* amorphous SiO2 with 4.1 OH groups/nm², O atom (in a molecule with no bond to the surface; bonded to H and Si; accepting an H bond from O, donating an H bond to O) of intact adsorbed SiMe3(OH), surface coverage 0.69 nm⁻²: PBEsol ΔSCF on r2SCAN+rVV10 geometries (remark: not checked against measurements; one small patch, and a learned potential made the glass; the surface is metastable, as it has a lower form) core-level O 1s binding-energy shift (relative to O bonded to H and Si in gaseous SiMe3(OH)) -0.38 eV